Computed values

SbInSeTe2, sheet by optB88-vdW (remark: doubtful) => E_vac − E_CBM 4.32 eV
anatase-type tin dioxide, (001) face, 5.2 Å film by SevenNet-0 (machine-learned potential) => specific surface energy 1.31 J/m²
rhombohedral lanthanum gallate (space group R-3c, no. 167), (11-20) face, 5.6 Å film by DFT (PBE) => mean nearest-neighbour distance 2.020 Å, vertical distance between the film's topmost and bottommost nuclei 4.708 Å, smallest interatomic separation 1.878 Å
zirconium tin selenide ZrSn3Se8 (space group P-3m1, no. 164), phosphorus dopant on a selenium site (next to 3 Sn), 1 in 24 by PBE+D3(BJ) => energy of substitution 1.42 eV
Pb4SnSe4Te (space group R3m, no. 160) by DFT (PBE) (remark: doubtful: it includes the strain energy of another functional's geometry) => E_form -0.54 eV/atom
Mg14MoGa (space group Amm2), neutral Mg vacancy (site 4 of 7), 32-atom cell, from the pure elements by PET-OMAD-S (machine-learned potential) => E_form 0.84 eV
ordered Sb2Se1.5Te1.5, free-standing 2D crystal by DFT (PBE) => m_h* (harmonic average over directions) 0.703 m₀
thallium yttrium sulfide TlYS2 (space group R-3m, no. 166), (11-20) face, 7.9 Å film by WC => theoretical bandgap energy 1.84 eV
Sn4S7Se (space group Pm), sheet, 2 layers by hybrid DFT (HSE06) (remark: doubtful) => E_vac − E_CBM 5.14 eV
lanthanum scandium aluminum oxide La2ScAlO6 (space group R-3, no. 148), (11-20) face, 11.1 Å film by DFT (r2SCAN) => E_vac − E_CBM 1.92 eV
Sb2Se2Te, sheet by hybrid DFT (HSE06) => E_vac − E_CBM 4.72 eV
zinc-blende ZnO, (110) face, 8.0 Å film by Tersoff (force field) => specific surface energy 0.65 J/m²
magnesium zinc gallium oxide MgZnGa4O8 (space group F-43m, no. 216), neutral gallium monovacancy, 28-atom cell by DFT (PBEsol) => average outward displacement of the defect's nearest neighbors 0.192 Å, largest displacement of a host atom 0.224 Å
K2O6BrCl (space group R3m, no. 160) by DFT (PBEsol) => E_form -0.78 eV/atom
WSSe (space group P-3m1, no. 164), free-standing 2D crystal, 3 layers by DFT-LDA (remark: doubtful) => ionisation energy 5.41 eV
titanium tantalum silicide TiTaSi4 (space group C2/m, no. 12), (100) face, 20.4 Å film by DFT-LDA => electronic density of states near the Fermi level (within about 0.2 eV) 0.535 states/eV per atom